First-principles data

At the r2SCAN+rVV10 level, Ce-substituted Pca2₁ ZrO2, 6.25% of cation sites (film orientation (001), +2% biaxial strain, Zr30Ce2O64 simulation cell, one quasi-random structure) shows an effective coordination number of Ce of 6.7, a mean bond length of Ce of 2.283 Å, an effective coordination number of Zr of 6.6, a mean bond length of Zr of 2.158 Å, an effective coordination number of O of 3.3 and a mean bond length of O of 2.164 Å.

At the spin-polarized r2SCAN+rVV10 on geometries relaxed without spin level, a short-circuited thin-film capacitor of (001)-oriented P4mm BaTiO3 contacted by the IrO2 planes of two SrIrO3(001) electrodes (17 cation planes with BaO outermost, SrIrO3 (Pm-3m perovskite) strained to the film's in-plane cell, sharp-interface monodomain model) (remark: the same calculation in r2SCAN+rVV10 missed its lab check; a band edge is near the Fermi level in r2SCAN+rVV10, so carriers may spill into the film; includes any change in the interface's bonding) shows a change in the electron barrier on polarization switching (pointing away from the electrode minus toward it) of 0.72 eV.

According to r2SCAN with spin–orbit coupling + Boltzmann transport with a constant relaxation time, barium copper phosphide (BaCuP) (P6_3/mmc) (at the r2SCAN equilibrium geometry) (remark: the same calculation in r2SCAN missed its lab check on Hall coefficients for a constant mean free path; the mean Hall coefficient's sign depends on the scattering that is assumed; so anisotropic that a polycrystal's value can lie far from the mean) has an ordinary weak-field Hall coefficient at 295 K (negative if electron-like) (field along a) of -39.2 ×10⁻¹⁰ m³/C, an ordinary weak-field Hall coefficient at 295 K (negative if electron-like) (field along c) of 75.9 ×10⁻¹⁰ m³/C and an ordinary weak-field Hall coefficient at 295 K (negative if electron-like) (averaged over directions) of -0.839 ×10⁻¹⁰ m³/C.

At the rev-vdW-DF2 level, Ru(acac) adsorbed on Ru(10-11) (acac: acetylacetonate) (remark: close to its periodic image, so may depend on the cell's size) shows a net Bader charge on the adsorbate of -0.69 e, a work function change on adsorption (one adsorbate per 0.93 nm²) of -0.80 eV and a highest harmonic wavenumber of the adsorbate of 3060 cm-1.